Relaxed structures from a DFT study of an As dangling bond (backed by three Ga) near the interface of HfO2 on GaAs(110)

They can include metastable forms and reference structures, such as a clean host or a free molecule. Learned potentials proposed many of the starting structures, and made any amorphous part.

A reaction's end (As48Ga48H5Hf39O79, net moment 1 μB), relaxed in r2SCAN:
219
Lattice="11.3358 0 0 0 12.0234 0 -0.0142 0.5917 27.5038" pbc="T T T"
As 7.064 0.117 -0.001
Ga 8.21 2.279 0.093
As 1.275 0.126 0.293
As 6.911 4.386 0.294
Ga 2.862 2.064 0.433
As 1.358 4.051 0.448
Ga 8.71 10.39 0.497
Ga 8.523 6.17 0.644
Ga 2.674 10.17 0.568
As 1.306 8.097 0.721
As 7.366 8.327 0.654
Ga 2.645 6.046 0.801
Ga 5.878 0.192 2.201
As 9.846 2.184 2.185
Ga 0.058 0.245 2.397
As 4.337 2.126 2.412
Ga 5.693 4.183 2.422
As 4.342 10.248 2.36
Ga 0.007 4.089 2.462
As 4.354 6.218 2.496
Ga 5.733 8.248 2.502
As 9.989 6.145 2.566
As 10.001 10.264 2.556
Ga 11.287 8.209 2.705
As 7.129 0.175 4.345
Ga 8.563 2.163 4.296
As 1.486 0.217 4.418
Ga 2.97 2.166 4.441
As 1.516 4.157 4.406
As 7.13 4.154 4.42
Ga 2.919 10.243 4.396
Ga 2.906 6.192 4.485
Ga 8.522 6.161 4.509
As 7.155 8.203 4.489
Ga 8.548 10.229 4.505
As 1.518 8.214 4.552
As 9.992 2.184 6.324
Ga 0.083 0.192 6.442
Ga 5.752 0.176 6.367
Ga 0.092 4.177 6.395
Ga 5.751 4.175 6.447
As 4.319 10.21 6.42
As 4.341 2.173 6.467
As 4.344 6.186 6.478
As 10.004 6.182 6.462
Ga 0.081 8.196 6.531
Ga 5.739 8.206 6.472
As 10.01 10.202 6.481
Ga 8.593 2.182 8.34
As 1.532 4.193 8.379
As 7.177 4.186 8.446
Ga 2.908 10.209 8.434
As 7.193 12.186 8.351
Ga 2.914 2.171 8.459
Ga 2.945 6.193 8.492
Ga 8.604 6.191 8.469
As 1.523 8.183 8.51
As 7.18 8.197 8.46
Ga 8.621 10.189 8.495
As 1.488 12.205 8.475
As 10.074 2.202 10.312
Ga 5.754 12.189 10.319
Ga 0.15 4.204 10.368
Ga 5.718 4.187 10.428
Ga 5.743 8.217 10.439
As 4.312 10.203 10.433
As 4.336 2.161 10.458
As 4.336 6.204 10.521
As 10.031 6.189 10.469
As 10.086 10.157 10.499
Ga 0.12 12.198 10.53
Ga 0.166 8.16 10.551
Ga 8.579 2.265 12.214
As 7.364 12.178 12.158
As 1.605 4.156 12.346
As 7.125 4.196 12.419
Ga 8.479 6.223 12.37
As 7.108 8.238 12.445
Ga 8.665 10.125 12.483
Ga 2.948 10.209 12.496
Ga 3.035 2.127 12.556
Ga 3.036 6.16 12.649
As 1.569 8.146 12.602
As 1.535 12.191 12.606
As 10.198 2.243 14.072
Ga 6.001 12.084 14.076
Ga 0.057 4.51 14.165
As 9.719 6.221 14.443
Ga 11.237 8.182 14.424
Ga 5.792 4.337 14.49
Ga 5.764 8.253 14.519
As 4.352 10.294 14.453
As 4.623 2.065 14.646
Ga 11.29 12.133 14.553
As 9.875 10.168 14.655
As 4.339 6.252 14.758
H 8.536 1.15 15.441
O 1.25 5.121 15.395
H 6.173 2.191 15.484
O 7.229 11.878 15.497
O 9.086 1.971 15.563
H 6.755 8.461 15.704
O 7.028 4.295 15.953
O 0.395 8.051 16.337
O 0.051 0.662 16.458
Hf 4.197 11.979 16.663
Hf 8.332 5.648 16.804
Hf 1.497 6.288 16.863
O 8.638 7.893 17.25
O 2.919 1.252 17.413
O 8.957 3.814 17.416
Hf 10.211 9.082 17.362
Hf 7.134 11.509 17.401
O 5.74 1.05 17.469
Hf 10.197 2.214 17.499
Hf 6.835 2.837 17.489
O 6.499 6.341 17.46
O 2.672 10.785 17.524
O 3.187 7.496 17.608
O 5.315 10.447 17.585
O 2.829 4.949 17.732
O 5.026 3.747 17.789
O 8.402 1.263 17.911
O 8.922 10.646 17.867
O 0.097 5.564 17.991
Hf 4.605 5.953 17.999
Hf 1.177 12.202 18.084
O 0.936 2.49 18.189
Hf 3.088 3.051 18.373
Hf 3.661 9.283 18.472
O 0.063 10.415 18.648
O 8.649 5.978 18.826
Hf 7.356 7.582 18.974
O 10.709 0.948 19.108
O 10.606 7.951 19.075
O 5.198 7.751 19.242
O 7.11 11.767 19.533
O 7.066 3.22 19.629
Hf 9.164 11.778 19.63
Hf 10.496 5.91 19.672
O 10.365 3.574 19.773
O 4.882 5.216 19.944
O 2.113 9.076 19.858
O 7.624 9.288 19.919
O 1.858 0.703 19.983
O 4.25 2.152 20.008
O 2.159 3.77 20.042
O 4.194 10.36 20.184
Hf 0.608 2.445 20.408
Hf 0.107 9.199 20.374
Hf 6.223 10.463 20.736
Hf 5.478 3.435 20.919
Hf 8.683 3.448 20.915
O 7.158 6.853 20.868
O 8.831 1.305 21.003
O 0.611 6.387 21.058
O 10.057 10.645 21.07
Hf 3.419 0.616 21.239
O 9.325 5.345 21.27
Hf 5.178 6.732 21.303
O 3.22 7.068 21.441
Hf 2.197 5.163 21.571
O 5.344 12.118 21.647
O 10.009 8.084 21.696
Hf 3.081 9.164 21.726
O 5.228 8.799 21.894
O 0.096 1.307 22.081
O 0.844 3.708 22.132
O 7.132 4.376 22.115
O 4.077 4.339 22.219
O 1.099 8.937 22.23
O 7.495 10.894 22.383
O 2.995 11.065 22.549
O 2.859 1.9 22.586
Hf 8.114 6.296 22.605
O 5.878 2.339 22.707
Hf 9.16 9.613 22.75
Hf 9.608 0.939 22.879
O 9.257 3.035 22.85
Hf 0.157 7.274 23.067
O 5.815 6.525 23.228
O 7.696 8.306 23.35
O 1.727 5.91 23.39
Hf 6.202 12.31 23.426
O 9.944 6.095 23.64
Hf 0.906 2.431 23.745
O 10 11.178 23.803
Hf 4.184 3.077 23.949
Hf 5.752 8.661 23.928
O 3.489 8.827 23.937
Hf 7.542 3.217 24.001
O 7.858 1.175 24.069
O 10.218 8.635 24.199
O 5.475 10.622 24.291
O 4.531 0.98 24.501
O 7.759 5.349 24.499
Hf 3.364 11.396 24.542
O 10.669 1.482 24.625
O 1.675 12.47 24.643
O 2.386 3.236 24.837
O 3.963 5.065 24.776
O 0.142 4.25 24.917
O 5.869 3.554 25.027
Hf 5.768 5.706 25.225
O 0.86 7.307 25.176
Hf 1.994 5.27 25.293
O 0.945 9.905 25.329
Hf 9.773 5.11 25.381
Hf 11.271 11.697 25.391
O 5.647 7.65 25.594
Hf 2.534 8.554 25.67
O 8.777 3.388 25.778
Hf 10.722 8.598 26.091
O 3.405 10.334 26.301
O 3.1 6.781 26.42
O 9.739 6.799 26.58
O 10.008 10.458 26.612
H 3.899 2.651 26.782
H 6.454 8.877 26.96

A reaction's end (As48Ga48H5Hf39O79, net moment 1 μB), relaxed in r2SCAN:
219
Lattice="11.3358 0 0 0 12.0234 0 -0.0142 0.5917 27.5038" pbc="T T T"
As 7.042 0.122 0.019
Ga 8.176 2.295 0.092
As 1.289 0.12 0.343
As 6.869 4.399 0.271
As 1.362 4.045 0.45
Ga 2.858 2.057 0.453
Ga 8.698 10.383 0.476
Ga 8.499 6.169 0.624
As 7.337 8.326 0.641
Ga 2.685 10.151 0.577
As 1.316 8.083 0.737
Ga 2.652 6.036 0.798
Ga 5.868 0.198 2.223
As 9.82 2.191 2.191
Ga 0.032 0.242 2.414
As 4.325 2.135 2.433
Ga 11.322 4.094 2.444
Ga 5.678 4.193 2.411
As 4.331 10.255 2.384
As 4.339 6.227 2.51
Ga 5.722 8.254 2.502
As 9.962 6.151 2.556
As 9.97 10.264 2.557
Ga 11.269 8.212 2.695
Ga 8.539 2.17 4.302
As 1.449 0.231 4.441
As 7.101 0.187 4.378
Ga 2.937 2.177 4.445
As 1.479 4.171 4.401
As 7.1 4.168 4.422
Ga 2.888 10.253 4.404
Ga 2.872 6.204 4.479
Ga 8.498 6.169 4.5
As 7.128 8.214 4.497
Ga 8.522 10.236 4.51
As 1.479 8.228 4.56
As 9.949 2.202 6.342
Ga 5.713 0.187 6.4
Ga 0.054 4.19 6.385
Ga 5.705 4.183 6.441
As 4.271 10.228 6.437
Ga 0.05 0.206 6.465
As 4.292 2.187 6.479
As 4.295 6.206 6.48
As 9.962 6.2 6.463
Ga 0.043 8.21 6.537
Ga 5.698 8.221 6.471
As 9.971 10.225 6.494
As 7.136 0.182 8.402
Ga 8.543 2.192 8.359
As 1.479 4.206 8.37
As 7.114 4.199 8.442
As 1.432 0.204 8.507
Ga 2.877 2.18 8.482
Ga 2.893 6.206 8.494
Ga 8.535 6.199 8.452
As 1.463 8.211 8.526
As 7.131 8.23 8.459
Ga 2.869 10.229 8.461
Ga 8.577 10.21 8.507
As 9.983 2.211 10.344
Ga 0.086 4.201 10.354
Ga 5.67 4.188 10.443
As 9.942 6.182 10.445
Ga 5.702 8.261 10.445
Ga 5.719 12.206 10.407
As 4.277 2.174 10.488
As 4.315 6.246 10.493
Ga 0.053 8.149 10.536
As 4.234 10.239 10.483
As 10.008 10.195 10.523
Ga 0.061 12.225 10.573
As 1.62 4.212 12.249
Ga 8.547 2.283 12.307
As 7.264 12.202 12.332
As 7.066 4.207 12.432
Ga 8.415 6.23 12.369
As 7.052 8.254 12.456
Ga 8.597 10.143 12.531
Ga 2.735 10.195 12.485
Ga 2.965 2.143 12.607
Ga 3.019 6.185 12.605
As 1.441 8.124 12.559
As 1.406 12.25 12.662
Ga 0.088 4.553 14.046
Ga 5.572 11.963 14.02
As 10.19 2.432 14.125
As 9.71 6.24 14.397
Ga 11.186 8.199 14.446
Ga 5.7 4.188 14.505
Ga 5.651 8.231 14.501
As 4.059 10.142 14.457
As 4.383 2.064 14.602
As 4.303 6.186 14.696
As 9.829 10.246 14.682
Ga 11.162 12.294 14.686
H 7.191 1.596 15.116
H 9.274 2.678 15.287
O 1.225 5.088 15.357
H 6.611 8.438 15.703
O 6.257 11.396 15.747
O 7.72 1.582 15.925
O 6.987 4.274 15.936
O 0.388 8.003 16.322
O 0.061 0.76 16.559
Hf 8.31 5.665 16.733
Hf 4.416 11.817 16.815
Hf 1.504 6.2 16.851
O 8.638 7.919 17.198
Hf 7.493 11.923 17.189
O 9.03 3.841 17.29
Hf 10.234 9.093 17.348
O 6.489 6.359 17.444
O 3.081 1.14 17.501
Hf 6.941 2.876 17.533
O 2.669 10.688 17.474
O 5.82 1.135 17.602
O 3.163 7.406 17.585
O 2.858 4.862 17.686
Hf 10.433 2.439 17.782
O 5.093 3.776 17.81
O 9.036 10.722 17.8
O 0.132 5.43 17.998
Hf 4.608 5.898 17.988
O 8.696 1.405 18.103
O 5.232 10.42 18.117
Hf 1.27 12.176 18.098
O 1.12 2.461 18.253
Hf 3.205 2.979 18.412
Hf 3.481 9.186 18.51
O 0.135 10.35 18.642
O 8.684 5.968 18.736
Hf 7.394 7.596 18.912
O 10.575 7.905 19.034
O 10.893 0.913 19.224
O 5.194 7.828 19.235
O 7.224 11.801 19.32
O 7.152 3.265 19.632
Hf 10.512 5.904 19.641
Hf 9.252 11.801 19.647
O 10.438 3.457 19.724
O 4.865 5.264 19.944
O 2.057 8.848 19.891
O 7.585 9.302 19.886
O 1.965 0.661 20.027
O 4.354 2.122 20.045
O 2.256 3.736 20.082
Hf 5.987 10.465 20.106
O 3.845 10.439 20.241
Hf 0.095 9.111 20.372
Hf 0.75 2.35 20.529
O 7.208 6.82 20.789
Hf 5.533 3.474 20.92
O 8.886 1.279 21.022
Hf 8.75 3.385 20.95
O 0.638 6.377 21.026
O 10.12 10.578 21.038
Hf 3.534 0.537 21.245
O 9.373 5.292 21.218
Hf 5.206 6.855 21.217
O 3.248 7.059 21.511
O 5.504 11.918 21.49
Hf 2.242 5.156 21.564
O 10.001 8.016 21.687
O 5.221 8.888 21.788
Hf 3.049 9.175 21.787
O 7.191 4.353 22.119
O 0.075 1.286 22.159
O 0.878 3.693 22.155
O 4.097 4.283 22.211
O 1.064 8.945 22.263
Hf 8.152 6.316 22.543
O 2.858 1.846 22.559
O 5.904 2.271 22.607
O 3.059 11.073 22.648
O 7.943 11.222 22.576
Hf 9.249 9.64 22.757
O 9.287 2.99 22.882
Hf 9.536 0.834 22.959
O 5.86 6.556 23.136
Hf 0.173 7.242 23.066
O 7.714 8.371 23.248
Hf 6.316 12.275 23.303
O 1.722 5.883 23.382
O 9.964 6.052 23.599
Hf 0.871 2.415 23.787
Hf 5.78 8.69 23.83
O 10.25 11.124 23.805
Hf 4.18 3.046 23.899
O 3.526 8.786 23.921
Hf 7.569 3.234 24.011
O 7.84 1.233 24.181
O 10.225 8.581 24.214
O 5.556 10.639 24.227
O 4.625 1.003 24.463
O 7.776 5.39 24.472
Hf 3.451 11.463 24.588
O 10.656 1.447 24.701
O 3.962 5.09 24.724
O 1.732 12.49 24.719
O 2.405 3.231 24.822
O 0.148 4.236 24.938
O 5.862 3.581 24.955
Hf 5.768 5.739 25.139
O 0.89 7.282 25.182
Hf 2.013 5.265 25.282
Hf 9.781 5.128 25.37
O 0.98 9.866 25.377
Hf 0.001 11.694 25.433
O 5.685 7.682 25.509
Hf 2.578 8.551 25.656
O 8.77 3.433 25.801
Hf 10.752 8.593 26.095
O 3.451 10.326 26.316
O 3.131 6.78 26.433
O 9.745 6.795 26.588
O 10.017 10.446 26.624
H 3.895 2.631 26.804
H 6.416 8.861 26.952

A reaction's end (As48Ga48H5Hf39O79, net moment 1 μB), relaxed in r2SCAN:
219
Lattice="11.3358 0 0 0 12.0234 0 -0.0142 0.5917 27.5038" pbc="T T T"
As 7.062 0.118 0.014
Ga 8.182 2.297 0.108
As 1.31 0.127 0.334
As 6.877 4.405 0.273
Ga 2.886 2.063 0.446
As 1.386 4.047 0.447
Ga 8.717 10.395 0.502
Ga 8.516 6.17 0.642
Ga 2.709 10.168 0.578
As 1.343 8.091 0.736
As 7.367 8.329 0.653
Ga 2.675 6.037 0.796
Ga 5.894 0.188 2.219
As 9.852 2.182 2.187
Ga 0.066 0.237 2.414
As 4.355 2.122 2.426
Ga 5.703 4.184 2.424
As 4.361 10.242 2.382
Ga 0.02 4.083 2.451
As 4.365 6.215 2.511
Ga 5.747 8.241 2.509
As 9.995 6.137 2.561
As 10.01 10.254 2.564
Ga 11.301 8.2 2.705
Ga 8.575 2.152 4.3
As 1.493 0.206 4.436
As 7.143 0.162 4.361
Ga 2.978 2.156 4.446
As 1.521 4.146 4.405
As 7.14 4.143 4.426
Ga 2.925 10.23 4.409
Ga 8.534 6.147 4.509
Ga 2.91 6.18 4.491
As 7.168 8.189 4.495
Ga 8.56 10.214 4.513
As 1.521 8.2 4.565
As 9.999 2.164 6.332
Ga 5.758 0.156 6.375
Ga 0.099 4.156 6.393
As 4.324 10.189 6.437
Ga 0.09 0.172 6.455
As 4.347 2.153 6.475
Ga 5.758 4.154 6.454
As 4.35 6.165 6.486
As 10.014 6.162 6.464
Ga 0.087 8.177 6.543
Ga 5.745 8.186 6.472
As 10.017 10.182 6.493
Ga 8.601 2.152 8.345
As 1.539 4.164 8.377
As 7.196 12.158 8.361
Ga 2.92 2.141 8.465
As 7.181 4.154 8.462
Ga 2.951 6.162 8.499
Ga 8.604 6.161 8.462
As 1.527 8.153 8.527
As 7.184 8.17 8.462
Ga 2.91 10.181 8.453
Ga 8.625 10.162 8.502
As 1.492 12.176 8.487
As 10.085 2.16 10.317
Ga 5.75 12.157 10.323
Ga 5.716 4.135 10.444
Ga 0.163 4.157 10.366
Ga 5.732 8.187 10.426
As 4.322 2.12 10.472
As 10.048 6.148 10.464
As 4.343 6.162 10.529
As 10.084 10.124 10.513
As 4.307 10.172 10.461
Ga 0.131 12.153 10.546
Ga 0.175 8.136 10.572
Ga 8.581 2.215 12.209
As 7.347 12.143 12.166
As 1.607 4.109 12.345
Ga 8.396 6.171 12.274
As 7.097 8.21 12.433
As 7.098 4.123 12.463
Ga 8.659 10.098 12.493
Ga 3.033 2.068 12.583
Ga 3.037 6.104 12.649
As 1.591 8.107 12.626
Ga 2.983 10.174 12.561
As 1.542 12.14 12.618
As 10.206 2.194 14.061
Ga 0.013 4.441 14.123
Ga 6.003 12.155 14.103
As 9.676 6.196 14.401
Ga 11.261 8.148 14.444
Ga 5.714 4.118 14.537
Ga 5.781 8.156 14.517
As 4.438 10.253 14.511
As 4.435 1.982 14.595
Ga 11.318 12.103 14.579
As 4.357 6.152 14.748
As 9.895 10.136 14.655
H 8.551 1.179 15.448
O 1.1 5.044 15.436
O 7.338 11.972 15.442
O 9.144 1.977 15.578
H 6.801 8.335 15.677
O 6.922 4.15 16.042
H 10.114 6.008 16.241
O 0.426 8.002 16.346
O 0.077 0.619 16.48
Hf 4.218 11.939 16.705
Hf 8.274 5.609 16.794
Hf 1.504 6.21 16.869
O 8.584 8.01 17.226
O 5.799 1.124 17.291
Hf 10.234 9.101 17.343
Hf 7.255 11.593 17.348
O 8.956 3.799 17.434
O 2.926 1.153 17.482
O 2.859 4.748 17.508
O 6.463 6.406 17.528
O 2.671 10.696 17.461
Hf 10.227 2.188 17.556
Hf 6.892 2.821 17.644
O 3.231 7.321 17.706
O 8.388 1.285 17.908
O 5.025 3.674 17.942
Hf 4.611 5.731 17.873
O 5.38 10.568 17.853
O 8.997 10.712 17.888
Hf 1.149 12.111 18.124
O 0.911 2.426 18.218
O 0.371 5.504 18.233
Hf 3.019 2.969 18.404
Hf 3.504 9.184 18.494
O 0.162 10.287 18.61
O 8.661 6.008 18.766
Hf 7.435 7.694 18.931
O 10.5 7.91 19.048
O 10.665 0.829 19.113
O 5.305 8.243 19.335
O 7.063 11.856 19.473
O 7.093 3.257 19.658
Hf 10.473 5.891 19.676
O 10.343 3.515 19.773
Hf 9.067 11.726 19.777
O 4.864 5.402 19.898
O 2.061 8.856 19.863
O 7.697 9.428 19.924
O 1.849 0.705 20.007
O 4.267 2.135 20.032
O 2.141 3.778 20.034
O 3.828 10.488 20.139
Hf 5.927 10.389 20.201
Hf 0.079 9.076 20.372
Hf 0.592 2.411 20.472
O 7.201 6.92 20.809
Hf 5.443 3.517 20.895
O 8.849 1.333 21.021
Hf 8.691 3.435 20.98
O 10.152 10.577 21.048
O 0.584 6.461 21.058
Hf 3.449 0.582 21.22
Hf 5.204 6.952 21.208
O 9.323 5.339 21.274
Hf 2.179 5.207 21.546
O 3.241 7.107 21.509
O 5.39 11.892 21.523
O 9.962 8.047 21.723
O 5.194 8.978 21.84
Hf 3.008 9.209 21.775
O 0.019 1.323 22.129
O 0.832 3.726 22.124
O 7.116 4.405 22.123
O 4.016 4.308 22.161
O 1.051 8.959 22.259
O 7.92 11.272 22.489
O 2.806 1.874 22.558
O 5.832 2.299 22.55
Hf 8.11 6.362 22.573
O 2.989 11.097 22.606
Hf 9.223 9.672 22.769
O 9.247 3.034 22.898
Hf 9.502 0.882 22.968
O 5.814 6.615 23.128
Hf 0.135 7.274 23.092
O 7.68 8.426 23.287
Hf 6.267 12.312 23.277
O 1.686 5.904 23.368
O 9.92 6.097 23.635
Hf 0.852 2.437 23.752
O 10.19 11.165 23.82
Hf 4.138 3.066 23.871
Hf 5.748 8.728 23.876
O 3.496 8.852 23.925
Hf 7.538 3.273 24.032
O 7.791 1.266 24.16
O 10.209 8.626 24.234
O 5.55 10.681 24.234
O 4.581 1.02 24.428
O 7.723 5.425 24.49
Hf 3.415 11.462 24.559
O 10.645 1.479 24.688
O 3.93 5.109 24.676
O 1.71 12.505 24.693
O 2.373 3.251 24.809
O 5.814 3.593 24.942
O 0.122 4.271 24.933
Hf 5.721 5.757 25.153
O 0.884 7.309 25.183
Hf 1.991 5.284 25.278
Hf 9.758 5.147 25.385
O 0.973 9.895 25.373
Hf -0.012 11.721 25.434
O 5.639 7.697 25.535
Hf 2.567 8.571 25.675
O 8.741 3.447 25.788
Hf 10.75 8.618 26.114
O 3.45 10.351 26.302
O 3.132 6.78 26.415
O 9.755 6.813 26.598
O 10.028 10.471 26.636
H 3.904 2.647 26.779
H 6.452 8.871 26.959

A reaction's end (As48Ga48H5Hf39O79, net moment 1 μB), relaxed in HSE06:
219
Lattice="11.3358 0 0 0 12.0234 0 -0.0142 0.5917 27.5038" pbc="T T T"
As 7.053 0.118 0.003
Ga 8.207 2.279 0.087
As 1.25 0.12 0.302
As 6.906 4.381 0.288
Ga 2.835 2.056 0.435
As 1.336 4.046 0.441
Ga 8.702 10.381 0.473
Ga 8.516 6.168 0.629
Ga 2.655 10.164 0.568
As 1.289 8.089 0.724
As 7.346 8.322 0.651
Ga 2.631 6.039 0.793
Ga 5.859 0.198 2.202
As 9.815 2.188 2.201
Ga 0.024 0.247 2.4
As 4.312 2.129 2.415
Ga 5.674 4.184 2.412
As 4.317 10.256 2.367
Ga 11.318 4.091 2.457
As 4.332 6.22 2.496
Ga 5.709 8.253 2.497
As 9.966 6.149 2.565
As 9.969 10.265 2.553
Ga 11.261 8.213 2.704
Ga 8.535 2.171 4.321
As 1.446 0.23 4.424
As 7.095 0.186 4.357
Ga 2.937 2.174 4.44
As 1.481 4.166 4.403
As 7.095 4.164 4.425
Ga 2.887 10.257 4.399
Ga 2.874 6.199 4.479
Ga 8.49 6.17 4.505
As 7.12 8.213 4.49
Ga 8.514 10.236 4.506
As 1.488 8.225 4.553
Ga 5.714 0.192 6.382
As 9.947 2.201 6.367
Ga 0.053 4.189 6.392
As 4.274 10.229 6.43
Ga 0.047 0.207 6.453
As 4.293 2.186 6.472
Ga 5.707 4.182 6.451
As 4.297 6.201 6.481
As 9.964 6.199 6.463
Ga 0.048 8.209 6.532
Ga 5.693 8.22 6.47
As 9.972 10.22 6.484
As 7.151 0.186 8.372
Ga 8.558 2.197 8.412
As 1.481 4.206 8.376
As 1.433 0.203 8.491
Ga 2.877 2.182 8.476
As 7.122 4.197 8.454
Ga 2.901 6.201 8.501
Ga 8.544 6.2 8.461
As 1.474 8.209 8.521
As 7.133 8.223 8.452
Ga 2.874 10.232 8.457
Ga 8.577 10.206 8.5
As 9.996 2.224 10.421
Ga 0.094 4.207 10.368
Ga 5.704 8.244 10.438
Ga 5.747 12.221 10.373
As 4.279 2.172 10.48
Ga 5.689 4.175 10.462
As 4.318 6.228 10.507
As 9.951 6.187 10.457
Ga 0.066 8.155 10.534
As 4.265 10.243 10.467
As 10.006 10.192 10.512
Ga 0.056 12.219 10.552
As 1.593 4.207 12.282
As 7.337 12.245 12.259
Ga 8.428 6.221 12.392
As 7.067 8.249 12.44
Ga 8.659 2.317 12.486
As 7.085 4.194 12.46
Ga 8.598 10.142 12.532
Ga 2.778 10.192 12.468
Ga 2.915 2.135 12.569
Ga 3.013 6.173 12.621
As 1.467 8.128 12.552
As 1.415 12.216 12.613
Ga 5.624 12.002 13.896
Ga 0.089 4.478 14.133
As 9.731 6.22 14.414
Ga 11.196 8.19 14.421
As 4.14 10.177 14.428
As 4.364 2.059 14.512
As 10.155 2.416 14.48
Ga 5.697 4.2 14.519
Ga 5.692 8.232 14.49
Ga 11.178 12.267 14.597
As 4.306 6.216 14.704
As 9.853 10.22 14.655
H 8.203 2.208 15.206
O 1.258 5.182 15.343
H 7.11 1.025 15.458
O 7.299 2.003 15.543
O 6.476 11.666 15.61
H 6.664 8.468 15.69
O 6.936 4.398 15.975
O 0.416 8.064 16.309
O 0.11 0.622 16.511
Hf 4.354 11.949 16.642
Hf 8.312 5.66 16.752
Hf 1.557 6.294 16.829
O 8.669 7.879 17.223
O 8.931 3.773 17.324
Hf 10.236 9.063 17.349
O 3.062 1.229 17.422
Hf 10.336 2.294 17.516
Hf 6.906 2.861 17.507
O 6.511 6.405 17.473
O 2.754 10.779 17.507
Hf 7.169 11.529 17.481
O 5.821 1.121 17.555
O 3.233 7.502 17.623
O 2.878 4.945 17.697
O 8.59 1.217 17.827
O 5.077 3.781 17.806
O 5.363 10.461 17.762
O 8.931 10.604 17.831
O 0.165 5.562 17.969
Hf 4.636 5.955 18.016
Hf 1.299 12.217 18.064
O 1.056 2.496 18.151
Hf 3.175 3.047 18.366
Hf 3.695 9.292 18.505
O 0.026 10.453 18.688
O 8.697 5.951 18.772
Hf 7.409 7.568 18.965
O 10.853 0.988 19.116
O 10.641 7.947 19.061
O 5.232 7.758 19.276
O 7.242 11.761 19.533
Hf 9.344 11.769 19.547
O 7.131 3.205 19.638
Hf 10.543 5.903 19.632
O 10.418 3.548 19.686
O 2.131 9.101 19.873
O 7.641 9.264 19.922
O 1.945 0.727 19.98
O 4.307 2.166 20.036
O 2.216 3.782 20.027
O 4.904 5.227 19.964
O 4.205 10.367 20.233
Hf 0.686 2.441 20.394
Hf 0.131 9.188 20.383
Hf 6.267 10.469 20.709
O 7.206 6.816 20.848
Hf 8.753 3.42 20.889
Hf 5.53 3.452 20.933
O 8.944 1.284 20.952
O 0.648 6.374 21.041
O 10.09 10.638 21.076
Hf 3.483 0.615 21.248
O 9.379 5.318 21.233
Hf 5.22 6.779 21.276
O 3.259 7.077 21.453
Hf 2.246 5.162 21.564
O 5.41 12.124 21.631
O 10.047 8.077 21.683
Hf 3.106 9.175 21.75
O 5.263 8.817 21.903
O 0.162 1.303 22.067
O 0.897 3.698 22.114
O 7.197 4.345 22.106
O 4.109 4.309 22.23
O 1.124 8.932 22.235
O 7.5 10.851 22.387
O 2.898 1.886 22.605
Hf 8.156 6.267 22.583
O 3.04 11.077 22.567
O 5.918 2.332 22.713
Hf 9.184 9.601 22.738
Hf 9.667 0.925 22.843
O 9.295 3.005 22.828
Hf 0.183 7.259 23.053
O 5.858 6.521 23.202
O 7.735 8.278 23.337
O 1.76 5.909 23.381
Hf 6.244 12.292 23.422
O 9.974 6.077 23.624
Hf 0.96 2.413 23.729
O 10.023 11.167 23.79
Hf 5.803 8.66 23.921
O 7.906 1.155 24.036
Hf 4.219 3.064 23.952
Hf 7.582 3.195 23.983
O 3.516 8.852 23.954
O 10.24 8.619 24.181
O 5.516 10.616 24.313
O 4.58 0.97 24.499
O 7.801 5.325 24.477
O 10.715 1.465 24.594
Hf 3.412 11.39 24.555
O 1.709 12.444 24.668
O 2.419 3.234 24.834
O 3.995 5.058 24.784
O 0.175 4.248 24.907
O 5.912 3.553 25.011
Hf 5.806 5.695 25.191
O 0.871 7.298 25.167
Hf 2.018 5.263 25.279
O 0.943 9.886 25.343
Hf 9.804 5.1 25.372
Hf 11.29 11.687 25.381
O 5.69 7.635 25.572
Hf 2.534 8.552 25.668
O 8.807 3.385 25.785
Hf 10.724 8.588 26.075
O 3.401 10.327 26.316
O 3.097 6.783 26.421
O 9.735 6.791 26.572
O 10 10.447 26.597
H 3.892 2.629 26.796
H 6.439 8.852 26.954
